DFT results

Calculations on a (001) superlattice of rock-salt MgO and ZnO (2 and 2 cation planes in turn, stress-free, space group P4/nmm, pseudocubic axes a ≤ b, single domain at 0 K and fixed strain) with LDA (remark: not checked against measurements; r2SCAN+rVV10 misses the rise in permittivity seen in real (Be,Mg)O films) yield a mean static dielectric constant ε0 of 15.0, a cross-plane static dielectric constant κ of 14.0, a static dielectric constant along a of 15.5, a zero-frequency dielectric constant for E ∥ b of 15.5 and an εc(0) of 14.0.
Calculations on tetragonal (P42/nmc) ZrO2 with Ba on 3.12% of the cation sites and Mo on 3.12% of the cation sites (stress-free, one quasi-random Zr30BaMoO64 cell) with LDA (remark: the same calculation in r2SCAN+rVV10 missed its lab check) yield a mean static relative permittivity at constant strain of 38.7, an ε_min^S (static, smallest principal value) of 23.5, an intermediate principal value of the clamped static dielectric tensor of 40.8 and a highest principal component of the static clamped-strain permittivity of 51.7.
With LDA, we obtain for polar orthorhombic (Pca21) Hf0.5Zr0.5O2 with Ca on 3.12% of the cation sites, compensating vacancies on 1.56% of the O sites and uncompensated vacancies on 1.56% of the O sites (stress-free, one quasi-random Zr16Hf15CaO62 cell) (remark: not checked against measurements) a mean static relative permittivity at constant strain of 23.6, an orientationally averaged ε∞ of 5.49, a static dielectric constant for E ∥ a (long axis), clamped cell of 20.7, an εb at fixed strain (static) of 25.3 and a static k value along the polar c axis at fixed strain of 24.9.
With r2SCAN, we obtain for ZrO2 (polar orthorhombic, No. 29) doped with La and V on 9.38% and 9.38% of the cation sites respectively (unstressed, disorder represented by a single Zr26La3V3O64 quasirandom cell) (remark: the polar phase is strongly distorted) a mean static relative permittivity at constant strain of 36.0, a static dielectric constant for E ∥ a (long axis), clamped cell of 24.2, an εb at fixed strain (static) of 36.1 and a static k value along the polar c axis at fixed strain of 47.9.